First-principles data

(110)-oriented Hg$_{2}$CdSe$_{2}$Te surface (Cmc2$_{1}$), thickness t = 19.8 Å
functional: r²SCAN
specific surface energy: 0.19 J/m2

(110)-oriented Ag$_{4}$SbSe$_{4}$ surface (C2/m), thickness t = 14.7 Å
functional: rMS-RPBEl
remark: doubtful: it includes the strain energy of another functional's geometry
specific surface energy: 0.05 J/m2

(100)-oriented NbCoGe$_{2}$ surface (P4/nmm), thickness t = 9.2 Å
functional: LDA
remark: doubtful: it includes the strain energy of another functional's geometry
specific surface energy: 2.15 J/m2

(11$\bar{2}$0)-oriented PtRu$_{5}$ surface (P$\bar{6}$m2), thickness t = 4.1 Å
functional: LDA
remark: doubtful: it includes the strain energy of another functional's geometry
specific surface energy: 3.69 J/m2

(11$\bar{2}$0)-oriented Al$_{3}$GaAs$_{3}$Sb surface (P3m1), thickness t = 8.2 Å
functional: r²SCAN
specific surface energy: 0.61 J/m2

Fe3Ga2 (R-3m), (10-11) surface, 4.2 Å film
functional: MACE-MPA-0 (machine-learned potential)
specific surface energy: 1.39 J/m2

(010)-oriented Ga$_{3}$InN$_{3}$As surface (Cm), thickness t = 5.2 Å
functional: HISS
remark: doubtful: it includes the strain energy of another functional's geometry
specific surface energy: 0.77 J/m2

(10$\bar{1}$0)-oriented In$_{5}$PtY$_{3}$ surface (P$\bar{6}$2m), thickness t = 6.4 Å
functional: PET-OMat-S (machine-learned potential)
specific surface energy: 0.88 J/m2

(100)-oriented NiRu$_{2}$Mo surface (Imm2), thickness t = 8.1 Å
functional: HSE
remark: doubtful: it includes the strain energy of another functional's geometry
specific surface energy: 2.80 J/m2

(110)-oriented Ga$_{2}$MnO$_{4}$ surface (C2/m), thickness t = 8.6 Å
functional: r2SCAN+rVV10
remark: not the ground state
specific surface energy: 1.27 J/m2

(001)-oriented Al$_{2}$NiSc surface (Cmcm), thickness t = 10.0 Å
functional: SevenNet-0 (machine-learned potential)
specific surface energy: 1.52 J/m2

NaLiBe2P2 (P-3m1), (11-20) surface, 9.1 Å film
functional: HSEsol
remark: doubtful: it includes the strain energy of another functional's geometry
specific surface energy: 0.79 J/m2

(001)-oriented SnTa surface (P2$_{1}$3), thickness t = 13.5 Å
functional: HSE
remark: doubtful: it includes the strain energy of another functional's geometry
specific surface energy: 1.51 J/m2

(001)-oriented NaCl surface, thickness t = 11.2 Å
functional: PBEsol+D3(BJ)
specific surface energy: 0.36 J/m2
experiment: surface energy 0.3 J/m² ((001) face, extrapolated to 0 K, cleavage or contact angle)

(11$\bar{2}$0)-oriented HgCs$_{4}$P$_{2}$ surface (R$\bar{3}$m), thickness t = 12.2 Å
functional: r²SCAN
specific surface energy: 0.23 J/m2

(11$\bar{2}$0)-oriented In$_{4}$PAsSb$_{2}$ surface (P3m1), thickness t = 6.6 Å
functional: HSE
remark: doubtful: it includes the strain energy of another functional's geometry
specific surface energy: 0.41 J/m2

(100)-oriented BiMgBaH surface (P4/nmm), thickness t = 4.7 Å
functional: r²SCAN
specific surface energy: 0.59 J/m2

(010)-oriented Pt$_{2}$Ti surface (Immm), thickness t = 5.7 Å
functional: r²SCAN
specific surface energy: 2.67 J/m2

(10$\bar{1}$0)-oriented Sn$_{2}$Al$_{3}$CoZr$_{3}$ surface (P$\bar{6}$2m), thickness t = 18.1 Å
functional: r²SCAN
specific surface energy: 1.14 J/m2

Zr4PtGa (P4/mcc), (101) surface, 8.4 Å film
functional: r²SCAN
specific surface energy: 1.77 J/m2

(110)-oriented AuPdCa$_{2}$ surface (Fm$\bar{3}$m), thickness t = 5.0 Å
functional: GGA-PBEsol
specific surface energy: 0.69 J/m2

(11$\bar{2}$0)-oriented HgP$_{2}$ surface (Cm), thickness t = 10.0 Å
functional: MS-PBEl
remark: doubtful: it includes the strain energy of another functional's geometry
specific surface energy: 0.34 J/m2

(100)-oriented Bi$_{2}$FeF$_{8}$ surface (C2/m), thickness t = 9.3 Å
functional: CHGNet 0.3.0 (machine-learned potential)
specific surface energy: 0.60 J/m2

CoCu3 (P-6m2), (11-20) surface, 6.2 Å film
functional: EAM (force field)
specific surface energy: 1.84 J/m2

(100)-oriented Mo$_{4}$WNb surface (Cmm2), thickness t = 6.3 Å
functional: PET-MAD-S 1.6 (machine-learned potential)
specific surface energy: 3.40 J/m2

(100)-oriented Na$_{2}$KP surface (Pmmn), thickness t = 14.7 Å
functional: LDA
remark: doubtful: it includes the strain energy of another functional's geometry
specific surface energy: 0.50 J/m2

(100)-oriented In$_{5}$Co surface (I4/mcm), thickness t = 10.4 Å
functional: WC
remark: doubtful: it includes the strain energy of another functional's geometry
specific surface energy: 0.72 J/m2

(101)-oriented Sn$_{4}$AuPt surface (P4/mmm), thickness t = 11.4 Å
functional: r²SCAN
specific surface energy: 0.44 J/m2

(010)-oriented Ga$_{2}$In$_{3}$As$_{4}$Sb surface (Cm), thickness t = 4.2 Å
functional: r²SCAN
specific surface energy: 0.46 J/m2

HfTi2SiO8 (Cmm2), (010) surface, 9.7 Å film
functional: GGA-PBEsol
specific surface energy: 0.99 J/m2

TiTaIr2 (P4/mmm), (110) surface, 8.2 Å film
functional: PET-OMat-S (machine-learned potential)
specific surface energy: 2.38 J/m2

(100)-oriented Pt$_{4}$Sr$_{2}$Si$_{3}$ surface (I$\bar{4}$m2), thickness t = 8.3 Å
functional: GGA-PBEsol
specific surface energy: 1.20 J/m2